Task: estimate the r2SCAN+rVV10 result for Ge2WO2F6 (Pc, No. 7).
Answer: average volume per atom 14.4 Å3/atom

Task: estimate the r2SCAN meta-GGA result for W2Ti3NaN6 (R-3m, No. 166).
Answer: average volume per atom 10.0 Å3/atom